Crystal & System & Functional & Remark & Result \\
\hline
Ti/W(211) (single adatom) & - & transition-state theory on PBEsol & the same calculation in r2SCAN+rVV10 missed its lab check on barriers & rate per path of hopping in the second easiest direction (25 °C) 4.4e-31 s⁻¹; rate per path of hopping in the second easiest direction (100 °C) 2.1e-22 s⁻¹; rate per path of hopping in the second easiest direction (250 °C) 1.7e-12 s⁻¹; rate per path of hopping in the second easiest direction (400 °C) 5.2e-07 s⁻¹ \\
the reaction SiH3Cl* → SiH3* + Cl* on Si-terminated tetragonal WSi2(112) precovered with 4.8 CH3 per nm² & 1.24 nm² cell & optB88-vdW//rev-vdW-DF2 & not checked against measurements & reaction energy (each species adsorbed separately) 0.35 eV \\